Simulation summary

r2SCAN+rVV10 predicts that FePd(100) [P4/mmm] on an InGaSb$_2$(100) [P-4m2] [zincblende (110)] substrate has a shortest distance across of 2.52 Å and an interface dipole of -0.03 eV. r2SCAN predicts that the interface between W$_5$Si$_3$ and Si(111), with Cl segregated at the interface has an interface energy of 1.22 J/m². r2SCAN+rVV10 gives HfO$_2$(110) [Pca2$_1$] on a Pd(111) [Fm-3m] substrate (remark: an idealized interface; this method failed its lab check) an inverse interface capacitance with relaxed ions of 0.6 m²/F and an added equivalent oxide thickness with relaxed ions of 0.2 Å. r2SCAN+rVV10 gives Pm-3m CsBr(110) on F-43m InP(110) a work of separation of 0.38 J/m², a shortest distance across of 3.25 Å and an interface dipole of -1.67 eV. r2SCAN with HSE06 band edges gives Sc3In on CdTe(001) (remark: this method failed its lab check) an electron barrier of 0.23 eV and a hole barrier of 1.01 eV. r2SCAN+rVV10 predicts that V-terminated VB$_2$(0001) with a Ca(111) overlayer has a work of separation of 2.30 J/m², a work of adhesion (at most twice the metal's surface energy) of 1.12 J/m², a contact angle of 0 degrees and a spacing of 2.72 Å. r2SCAN gives a largely disordered Pb$_3$Pd/a-ZrO$_2$ gate stack, with 7 interfacial O atoms per nm² (remark: a learned potential made the glass) a work function of the parted electrode of 4.447 eV. r2SCAN+rVV10 predicts that ZrSiS(001) [P4/nmm] on a SrCeN$_2$(10-14) [R-3m] substrate has a shortest distance across of 2.92 Å and an interface dipole of 1.70 eV.